We ran optB88-vdW on SrMgF4 (space group I41/a) (remark: doubtful: it includes the strain energy of another functional's geometry) and found that its E_f is -4.05 eV per atom.
When YGeTeO6 (space group P312) is calculated with MACE-MPA-0 (machine-learned potential), the E_f is -2.06 eV per atom.
When tetragonal TaCo (space group P4/nmm) is calculated with RPA@r²SCAN, the E_f is -0.02 eV per atom.
When cubic HfGa12 (space group Fm-3m) is calculated with SCAN+rVV10, the E_f is 0.36 eV per atom.
When monoclinic HfZr7B4N4 (space group Cm) is calculated with HSE06 (remark: doubtful: it includes the strain energy of another functional's geometry), the E_f is -1.37 eV per atom.
When cubic Sr2Ir (space group Fm-3m) is calculated with HSE06, the E_f is -0.03 eV per atom.
We ran SevenNet-0 (machine-learned potential) on hexagonal YGe2 (space group P6/mmm) and found that its E_f is -0.52 eV per atom.
We ran HSE06 on CsCrSO6 (space group P312) (remark: doubtful: it includes the strain energy of another functional's geometry) and found that its E_f is -1.31 eV per atom.
We ran r²SCAN on Co6Cu (space group C2/m) and found that its E_f is 0.03 eV per atom.
We ran GGA-PBEsol on RbCoSe2 (space group C2/c) and found that its E_f is -0.57 eV per atom.
When SrHOCl (space group P3m1) is calculated with HSE06, the E_f is -2.21 eV per atom.
We ran r²SCAN+rVV10 on tetragonal YIrFeB2 (space group I-4m2) and found that its E_f is -0.54 eV per atom.
We ran PET-OMAD-S (machine-learned potential) on InAl6P6Sb (space group R3m) and found that its E_f is -0.41 eV per atom.
We ran r²SCAN+D3(BJ) on monoclinic C7H5As (space group Pc) and found that its E_f is 0.26 eV per atom.
We ran r²SCAN on NbIrCoAl (space group P42/mmc) and found that its E_f is -0.58 eV per atom.
We ran r²SCAN on monoclinic PdNi2CuIn6 (space group Pm) and found that its E_f is -0.25 eV per atom.
We ran r²SCAN on Sc2CoIn (space group P4/mmm) and found that its E_f is -0.49 eV per atom.
When tetragonal Ta2Nb3 (space group I4/mmm) is calculated with GGA-PBEsol, the E_f is 0.00 eV per atom.
When K5CuO2Te (space group P4/mmm) is calculated with MACE-MPA-0 (machine-learned potential), the E_f is -1.15 eV per atom.
We ran WC on orthorhombic RbAg3F6 (space group Cmmm) (remark: doubtful: it includes the strain energy of another functional's geometry) and found that its E_f is -1.47 eV per atom.
We ran LDA on Hf2TiSe6 (space group C2/m) (remark: doubtful: it includes the strain energy of another functional's geometry) and found that its E_f is -1.27 eV per atom.
We ran r²SCAN on orthorhombic V3Re4Si (space group Pmmm) and found that its E_f is -0.40 eV per atom.
When rhombohedral NaBi2TaO6 (space group R3) (R3 chemical order, 29% hetero-pairs) is calculated with HSE06, the E_f is -1.88 eV per atom.
We ran GGA-PBEsol on cubic MnZnSc4Se8 (space group F-43m) and found that its E_f is -1.35 eV per atom.
We ran OFR2 on cubic MnCoPtAl (space group F-43m) (remark: doubtful: it includes the strain energy of another functional's geometry) and found that its E_f is -0.60 eV per atom.
We ran LDA on rhombohedral Ga3InAlN5 (space group R3m) and found that its E_f is -0.48 eV per atom.
We ran GGA-PBEsol on rhombohedral ScInS2 (space group R3m) and found that its E_f is -1.33 eV per atom.
When CaBiSe2Br (space group C2/m) is calculated with MACE-MPA-0 (machine-learned potential), the E_f is -1.24 eV per atom.
When monoclinic C18H16Se2 (space group P2_1/c) is calculated with HSE06+D3(BJ) (remark: doubtful: it includes the strain energy of another functional's geometry), the E_f is -0.01 eV per atom.
When monoclinic C4H4Br2HgN2 (space group C2/c) is calculated with LDA, the E_f is -0.23 eV per atom.
We ran PET-OMat-S (machine-learned potential) on HfV3Mo2Ge4 (space group Amm2) and found that its E_f is -0.24 eV per atom.
We ran BEEF-vdW on NaAc2OsSe6 (space group Fm-3m) and found that its E_f is -0.88 eV per atom.